DFT results

According to HSE06 hybrid DFT, Ti on Hf's site next to interstitial Li in monoclinic HfO2 (space group P21/c) (charge 0, spin 1/2, about C1 symmetry, nucleus: Hf with 7 O at 2.04 to 2.25 Å, 3.37 Å from the atom with the most spin) (remark: hardly checked against measurements for such a metal; the isotropic part lacks core polarization) has a principal ¹⁷⁷Hf hyperfine value (smallest in size) of 5.96 MHz, a principal ¹⁷⁷Hf hyperfine value (middle in size) of 6.36 MHz and a principal ¹⁷⁷Hf hyperfine value (largest in size) of 6.76 MHz.